Computed values

WNb$_{2}$HfN$_{2}$ [P4mm] | PET-OMat-S (machine-learned potential) | energy of formation: -0.62 eV per atom